Simulation summary

* TaI4Br (C2/m, monoclinic), anion: I: optB86b-vdW hydrolysis energy (forming HI) 0.17 eV per H₂O